Computed values

orthorhombic NbCuNi (Pma2) was studied in r²SCAN, where its volume equals 13.1 Å^3/atom.
monoclinic ZnCdNbN3 (Cm) was studied in r²SCAN, where its volume equals 14.0 Å^3/atom.
orthorhombic TaNiB (Cmcm) (at 2 GPa) was studied in MACE-MPA-0 (machine-learned potential), where its volume equals 11.0 Å^3/atom.
trigonal P2Se (P-3m1) was studied in rev-vdW-DF2, where its volume equals 19.4 Å^3/atom.